Crystal & Symmetry & Theory & Result \\
\hline
Au3Sn & Pmmn & HSE & lowest optical phonon at the zone centre (negative if imaginary) 23.52 cm⁻¹ \\
Ra2YAsO6 & Fm-3m & r²SCAN & lowest optical phonon at the zone centre (negative if imaginary) 103.3 cm⁻¹; mean electronic relative permittivity 4.228; long-wavelength refractive index (mean over directions) 2.056; birefringence (extraordinary less ordinary index) 0.000 \\